Calculated properties

The (010) surface of SrSn3Se4 (Cmmm) (ending in half a plane of Sn2Se2 over SrSnSe2) was studied in r2SCAN+rVV10, where its direction-averaged surface stress (tensile positive) equals 0.4 N/m.
Sr on Ag's site in AgCuGa2Se4 (I-4) was studied in DD-RSH-CAM, where its (+/0) defect level above the top of the valence band equals 1.81 eV and its (+/0) defect level below the bottom of the conduction band equals 0.01 eV.